RhSi (Pnma), vacancy-mediated Be diffusion, substitutional on the Si site, paired with a Si vacancy, b < a < c setting, chemical potentials limited by the elemental phases or spontaneous vacancy formation, competing compounds neglected by PBEsol on r²SCAN geometries (remark: the same calculation in r2SCAN missed its lab check; diffusion in real samples may be far faster) → activation energy of diffusion with equilibrium vacancies (Rh-rich) 2.33 eV, activation energy of diffusion with equilibrium vacancies (Si-rich) 4.10 eV